DFT results

Formula	Symmetry	System	Functional	Remark	Result
2×1-reconstructed Si(100) slab with both atoms of every dimer singly F-terminated	-	Cl atom (bonded to Si of the surface; one of 2 alike) of reacted Cl2 (split into 2 × Cl (on Si)), coverage 0.85 per nm²	r2SCAN ΔSCF on r2SCAN+rVV10 geometries	other products may be lower	core-level Cl 2p3/2 binding energy (from the vacuum level of the adsorbate-free surface, calibrated to one measured line) 205.41 eV
AlMe3 adsorbed on bare monoclinic HfO2(001)	-	coverage 0.95 per nm², intact	r2SCAN+rVV10	the surface is metastable, as it has a lower form; at best metastable, as a reacted form is lower in r2SCAN+rVV10	deformation energy of the surface 0.64 eV; deformation energy of the adsorbate 1.14 eV; interaction energy of the deformed adsorbate and surface -4.20 eV; nonlocal dispersion term of the adsorption energy -0.42 eV
amorphous InGaZnO4 (a-InGaZnO4)	-	In atom (bonded to 4 O; to 5 O without the defect; 1.69 Å from the defect) at an O vacancy (charge +2; the missing O was bonded to 1 In, 1 Ga and 1 Zn; nearest metals In at 1.7 Å, Zn at 2.1 Å, Zn at 3.0 Å, Ga at 3.1 Å and Ga at 3.4 Å)	LAK on r2SCAN geometries	such values missed their lab check, which had only other elements; a learned potential made the glass; includes a lasting rearrangement of the glass	quadrupole coupling C_Q of ¹¹⁵In -318 MHz
AlSb	F-43m	Frank partial of vacancy type, Burgers vector 1/3⟨111⟩, line along ⟨110⟩, fault plane (111), lowest core structure found, dipole array with cores 18 Å apart	DFT-r2SCAN	not checked against measurements; a split core, whose energy depends on the cell	core energy (core radius b, mean of the Al and Sb cores) 0.588 eV/Å; line energy (core, elastic and stacking fault parts, mean of the Al and Sb cores) 0.762 eV/Å
an N dangling bond (backed by two Si) near the interface of Si3N4 on Si(001)	-	3.0 Å into the amorphous Si3N4 from interface 1, total charge 0, reaction: N• + H2 → N-H + H	DFT-HSE06	one path at one site in one model; the released atom ends up bonded, not free; an end point may not be fully relaxed; more than one step, with one saddle converged; the path dips below its end; not checked against measurements	reverse barrier 1.21 eV
Sb_5 cluster adsorbed on a freestanding MoS2 monolayer with a top-side S vacancy concentration of 1/16	-	unreacted with the surface	r2SCAN+rVV10	this method missed its lab check; only one of the forms has an atom in the vacancy; the flat form isn't level	energy of the heaped or upright form less the flat-lying form -2.59 eV
gas-phase ion-pair formation e⁻ + SnMe3(acac) → SnMe3⁺ + acac⁻ + e⁻	-	acac: acetylacetonato	B2GP-PLYP-D3(BJ)//ωB97X-D3(BJ)	not checked against measurements	thermochemical threshold energy at 0 K 6.87 eV
clean TiN(100) surface	-	reaction [C4H9O3P]H* + MoO2Cl2 → [C4H9O3P]MoO2Cl* + HCl at a full inhibitor layer of butylphosphonic acid (bound by BuPO3H2 → PC4H10O3* + ½ H2; 5.6 per nm²), less one molecule per cell,, 1.78 nm² cell	optB88-vdW//r2SCAN+rVV10	not checked against measurements; the top may be a constrained point on the way into the layer	transition-state energy (relative to the separated reactants) -0.12 eV
Si32C16O48H32 supercell representing OSG (SiCOH) with one CH2 bridge per three oxygen bridges	-	one He atom, at one cell's lowest site, centred 2.35 Å from the nearest atom of the undisturbed glass, closest contact He to H 2.42 Å	r2SCAN+rVV10	not checked against measurements; the glass is a bond-switching model	solution energy (from the free gas, negative if bound) -0.03 eV; zero-point correction to the solution energy 0.02 eV
the reaction Al(CH2CHCH2)Cl* → AlCl* + CH2CHCH2* on Al/Co-terminated CoAl(110)	-	-	harmonic transition-state theory on r2SCAN+rVV10//rev-vdW-DF2	the same calculation in rev-vdW-DF2 missed its lab check on barriers; the slab's lower magnetic state isn't used	log10 of the forward rate constant in s⁻¹ (200 °C) 11.5; log10 of the forward rate constant in s⁻¹ (300 °C) 11.7; log10 of the forward rate constant in s⁻¹ (400 °C) 11.9; log10 of the backward rate constant in s⁻¹ (300 °C, per site at unit coverages) 9.3
gaseous LaCl2(NHMe)⁺	-	doublet, cation of: dichloro(methylamido)lanthanum	ωB97X-D3(BJ)	-	zero-point energy 1.463 eV
am-SiO2 with a surface OH concentration of 4.1 per nm²	-	surface Si atom (bonded to 3 O, and to F of the adsorbate; 1.7 Å below the adsorbate-free surface's top heavy atom) beside reacted F2 (split into F (on Si) and FHO (with OH from the slab, with no bond to the surface)), coverage 0.69 per nm²	HSE06 ΔSCF on r2SCAN+rVV10 geometries	its lab check passed, but had no case like this; one small patch, and a learned potential made the glass; the surface is metastable, as it has a lower form; other products may be lower	core-level Si 2p3/2 binding energy (from the vacuum level of the adsorbate-free surface, calibrated to one measured line) 109.20 eV; core-level Si 2p3/2 binding-energy shift (relative to the substrate's own line) 0.29 eV
the reaction MoO(NH2)Cl* → MoO(NH2)* + Cl* on Mo/N-terminated β-Mo2N(001)	-	-	harmonic transition-state theory on r2SCAN+rVV10//rev-vdW-DF2	the same calculation in rev-vdW-DF2 missed its lab check on barriers	log10 of the forward rate constant in s⁻¹ (200 °C) 12.1; log10 of the forward rate constant in s⁻¹ (300 °C) 12.2; log10 of the forward rate constant in s⁻¹ (400 °C) 12.3; log10 of the backward rate constant in s⁻¹ (300 °C, per site at unit coverages) 10.3
gas-phase reaction SiI(OMe)3 → SiI(OMe)2 + OMe	-	-	a collision-limit estimate on ωB97M(2)//PBE0-D3(BJ)	not checked against measurements	log10 of an upper bound on the high-pressure rate constant in s⁻¹ (200 °C) -35.4; log10 of an upper bound on the high-pressure rate constant in s⁻¹ (300 °C) -25.8; log10 of an upper bound on the high-pressure rate constant in s⁻¹ (400 °C) -19.0
clean copper (111) surface	-	ordered monolayer of the phosphonic acid C4H11O3P (R-PO(OH)2 → RPO3* + H2, R = butyl), 5.21 molecules per nm², 2 per cell	optB88-vdW on rev-vdW-DF2 geometries	this kind of calculation missed its lab check; such changes were mostly too negative; noisy by about 0.05 eV; includes a rearrangement of the surface; without spin, though the layer may be magnetic	change in work function on coating -0.50 eV
clean NiAl(110) surface	-	S atom (bonded to 2 Ni and 2 Al of the surface) of adsorbed atomic S, coverage 1.08 per nm²	RPBE ΔSCF on r2SCAN+rVV10 geometries	its lab check passed, but had no case like this	core-level S 2p3/2 binding energy (from the Fermi level, calibrated to one measured line) 161.53 eV